DFT results

formula, space group, case, functional, ΔEf [eV]
beta-TiCu4, -, "neutral vacant Cu site, Wyckoff 4c, x = 0.17, y = 0.25, z = 0.7, copper-rich", DFT (r2SCAN), 1.18
SrRuO3, "C2221, #20", "neutral vacant Ru site, Ru-rich", DFT (r2SCAN), 1.25
HfCrP, "Pnma, #62", "neutral vacant Hf site, Hf-rich", DFT (r2SCAN), 2.89
Sr3LaCu2O8, "Amm2, #38", "neutral vacant Sr site, 2b position, fractional coordinates (0.5, 0, 0.5), strontium-rich conditions", DFT (r2SCAN), 8.56